Computed values

Hg$_{3}$ZnTe$_{4}$(100) surface in No. 121, 16.0 Å thick film by r²SCAN+D3(BJ)-ATM → EA 4.3 eV
Ag$_{5}$F$_{3}$Br$_{2}$(100) surface in No. 12, 20.6 Å thick film by GGA-PBEsol → calculated E$_{g}$ 0.0 eV
PdHg in P213, (001) surface, 7.8 Å film by GGA-PBEsol → surface energy σ 0.9 J/m²
Co$_{2}$Cu$_{5}$Al in No. 166 by BEEF-vdW → density of states within about 0.4 eV of the Fermi energy 0.632 states/eV per atom, spin polarisation in the vicinity of the Fermi level -47.62 %, largest local magnetic moment (spin contribution) 1.582 μB
TiGe, thin (001)-oriented layer, approximately 9 Å thick by HSE → calculated E$_{g}$ 0.0 eV
Nb2VCr in C2 by GGA-PBEsol → bulk modulus B$_{0}$ 200 GPa
Mg2Sc3Ni3 in P63/mcm, Mn substituting for Ni, 1 in 12 by r²SCAN → density of states within about 0.4 eV of the Fermi energy 0.778 states/eV per atom, spin polarisation in the vicinity of the Fermi level -3.58 %, total magnetization of the cell 3.01 μB, largest local magnetic moment (spin contribution) 3.851 μB
BaNiGa$_{2}$ in No. 63, Ag$_{\mathrm{Ni}}$, substitution level 1/8 by BEEF-vdW → density of states within about 0.4 eV of the Fermi energy 0.570 states/eV per atom
WIrRh, thin (010)-oriented layer, roughly 9 angstroms thick, using the ordered phase's crystallographic axes, outermost iridium atoms replaced by cobalt by r²SCAN → calculated E$_{g}$ 0.0 eV
clinopyroxene NaFeGe$_{2}$O$_{6}$, neutral Va$_{\mathrm{Fe}}$, relative to the pure elements, supercell of 40 atoms by r²SCAN (remark: not the ground state) → energy of formation 7.2 eV
GeSi$_{7}$ in No. 51, neutral Ge$_{\mathrm{Si}}$ (site 2 of 5), 32-atom simulation cell by GW (G₀W₀@PBE) → calculated widest band gap in the vicinity of the Fermi level 0.924 eV, calculated electronic gap between occupied and empty levels 0.924 eV
Hg$_{4}$STe$_{3}$ in No. 160, In$_{\mathrm{Hg}}$ (site 4 of 4), substitution level 1/16 by MACE-MPA-0 (machine-learned potential) → energy of substitution -0.5 eV